1. BaTi2SnO6 [P4/mmm, No. 123]: MACE-MPA-0+D3(BJ) (machine-learned potential) bulk modulus K 185 GPa
2. LiCo2O3 [C2/c]: MACE-MPA-0 (machine-learned potential) bulk modulus K 101 GPa
3. TaMoO4 [P21/c]: MACE-MPA-0 (machine-learned potential) (remark: doubtful: it relaxed to a cell whose proportions differ from the given one's by over 8%) bulk modulus K 219 GPa
4. Sr2TaSnO6 [P4/mmm, No. 123]: MACE-MPA-0 (machine-learned potential) bulk modulus K 92 GPa